DFT results

The (100) surface of HfNTi [No. 31] (7.9-Å-thick slab) was studied in DFT (PBE), where its WF equals 3.2 eV.

The (0001) surface of Mn3Sn [P63/mmc] (6.4 Å film) was studied in RPBE, where its WF equals 4.1 eV.